* triclinic C13H9ClCu2N4 [P-1]: r2SCAN+rVV10 average Bader volume of Cu 16.8 Å³, average Bader volume of C 10.1 Å³, average Bader volume of N 12.4 Å³, average Bader volume of H 6.4 Å³, average Bader volume of Cl 31.7 Å³
* rhombohedral Cu8AgSe6 [R-3]: r²SCAN average Bader volume of Ag 18.4 Å³, average Bader volume of Cu 12.8 Å³, average Bader volume of Se 26.2 Å³
* Mn3Ta2Se8 [Pbam]: r²SCAN average Bader volume of Mn 12.3 Å³, average Bader volume of Ta 13.9 Å³, average Bader volume of Se 29.5 Å³
* orthorhombic Cs5GeP3 [Pnma]: r2SCAN+rVV10 average Bader volume of Cs 37.1 Å³, average Bader volume of Ge 20.6 Å³, average Bader volume of P 40.3 Å³
* tetragonal Ru5NiV4 [P4/mmm]: r²SCAN average Bader volume of V 9.1 Å³, average Bader volume of Ni 10.6 Å³, average Bader volume of Ru 16.8 Å³
* triclinic TiPN3 [P-1]: r²SCAN average Bader volume of Ti 7.3 Å³, average Bader volume of P 3.7 Å³, average Bader volume of N 12.7 Å³
* Mg30ZnSnO32 [P4/mmm]: r²SCAN average Bader volume of Mg 4.5 Å³, average Bader volume of Zn 8.5 Å³, average Bader volume of Sn 14.8 Å³, average Bader volume of O 14.2 Å³
* monoclinic C16H8Ag2F6N2O4 [C2/c]: r2SCAN+rVV10 average Bader volume of Ag 20.2 Å³, average Bader volume of C 8.6 Å³, average Bader volume of O 15.3 Å³, average Bader volume of N 12.4 Å³, average Bader volume of H 5.6 Å³, average Bader volume of F 14.7 Å³
* orthorhombic Tb3NS3 [Pnma]: r²SCAN average Bader volume of Tb 16.1 Å³, average Bader volume of N 15.6 Å³, average Bader volume of S 28.2 Å³
* monoclinic PtZnCl6 [C2]: r2SCAN+rVV10 average Bader volume of Zn 10.2 Å³, average Bader volume of Pt 14.1 Å³, average Bader volume of Cl 26.5 Å³
* tetragonal Rh3CrLa2As4 [P-4m2]: r²SCAN average Bader volume of La 21.1 Å³, average Bader volume of Cr 13.4 Å³, average Bader volume of Rh 18.9 Å³, average Bader volume of As 19.3 Å³
* Mn5GaS8 [F-43m]: r²SCAN average Bader volume of Mn 10.9 Å³, average Bader volume of Ga 13.4 Å³, average Bader volume of S 24.5 Å³